Within RPBE//rev-vdW-DF2, the reaction Ru(CO)₄* → Ru(CO)₃* + CO* on Ru/Si-terminated CsCl-type RuSi(110) (remark: an earlier saddle may be higher; it probably has a faster way to split; no saddle was found on the path) is found to have an Ea along the proposed path (from the adsorbed reactant) of 0.29 eV and a maximum energy along the proposed reaction path, relative to the gas-phase reactant of -1.55 eV.
the reaction Mo(PF3)* → Mo* + PF3* on Mo(110) was studied in r2SCAN+rVV10//rev-vdW-DF2 (remark: the same calculation in rev-vdW-DF2 missed its lab check; no saddle, as the path falls straight to the products), where its Ea along the proposed path (from the adsorbed reactant) equals 0.33 eV.
Within RPBE//rev-vdW-DF2, the reaction Al(CH3CH(CH2)CH3)3Br* → Al(CH3CH(CH2)CH3)2Br* + CH3CH(CH2)CH3* on Al-terminated γ-TiAl(110) (remark: no saddle was found on the path) is found to have an Ea along the proposed path (from the adsorbed reactant) of 0.49 eV.
Within rev-vdW-DF2, POF₃* → PF₂O* + F* on Rh(111) (remark: this method missed its lab check; no saddle, as the path falls straight to the products) is found to have an Ea along the proposed path (from the adsorbed reactant) of 0.03 eV and a maximum energy along the proposed reaction path, relative to the gas-phase reactant of -0.46 eV.
Within RPBE//rev-vdW-DF2, the surface reaction Co(CH₃NC(CH₃)NCH₂)(Me-amd)(ads) → Co(Me-amd)(ads) + CH₃NC(CH₃)NCH₂(ads) on CoSi(100) (Co/Si termination) (Me-amd: N,N'-dimethylacetamidinate) (remark: no saddle, and the path may rise further) is found to have an Ea along the proposed path (from the adsorbed reactant) of 0.17 eV.
Zn(C₂H₅)F* → Zn(C₂H₅)* + F* on Ir(111) was studied in optB88-vdW//rev-vdW-DF2 (remark: the same calculation in rev-vdW-DF2 missed its lab check; no saddle was found on the path; the top lies below the separated reactants or products), where its Ea along the proposed path (from the adsorbed reactant) equals 0.14 eV and its maximum energy along the proposed reaction path, relative to the gas-phase reactant equals -1.26 eV.
Within rev-vdW-DF2, the reaction O2* → 2 O* on Ru(0001) precovered with 2.9 tmm per nm² (1.02 nm² cell, tmm: trimethylenemethane) (remark: this method missed its lab check on clean surfaces' barriers; an adsorbed state may be short-lived; no saddle, as the path falls straight to the products; the top lies below the separated reactants or products) is found to have an Ea along the proposed path (from the adsorbed reactant) of -0.09 eV.
Within RPBE//rev-vdW-DF2, the elementary step SiHCH₃* → SiCH₃* + H* on Si-terminated MoSi₂(101̄1) (hexagonal phase) (remark: no saddle was found on the path) is found to have an Ea along the proposed path (from the adsorbed reactant) of 0.01 eV.
Within optB88-vdW//rev-vdW-DF2, the dissociation of adsorbed AlH(CH₃)₂F into adsorbed Al(CH₃)₂F and H on the F-covered, Al-terminated RuAl(100) surface (13.0 F nm⁻²) (lateral cell area: 1.07 nm²) (remark: the same calculation in rev-vdW-DF2 missed its lab check on clean surfaces' barriers; the surface itself rearranges; the layer rearranges into a higher form than its reference, and a lower one may exist; no saddle, and the path may rise further) is found to have an Ea along the proposed path (from the adsorbed reactant) of 0.67 eV.
the reaction AlH(EtCp)* → AlH* + (EtCp)* on Al/Co-terminated CoAl(110) was studied in r2SCAN+rVV10//rev-vdW-DF2 (remark: the same calculation in rev-vdW-DF2 missed its lab check; the energy of spin polarization is rev-vdW-DF2's; no saddle, and the path may rise further; the slab's lower magnetic state isn't used), where its Ea along the proposed path (from the adsorbed reactant) equals 0.93 eV.
Within optB88-vdW//rev-vdW-DF2, the reaction HCO* → CH* + O* on Si-terminated C54-TiSi2(111) (remark: the same calculation in rev-vdW-DF2 missed its lab check; the surface itself rearranges; no saddle, as the path falls straight to the products) is found to have an Ea along the proposed path (from the adsorbed reactant) of 0.44 eV.
Within r2SCAN+rVV10//rev-vdW-DF2, the loss of one Br atom from adsorbed Al(C₂H₅)₃Br to the Al/Sc-terminated Al₃Sc(111) surface, leaving Al(C₂H₅)₃* and Br* (remark: the same calculation in rev-vdW-DF2 missed its lab check; no saddle was found on the path) is found to have an Ea along the proposed path (from the adsorbed reactant) of 0.03 eV.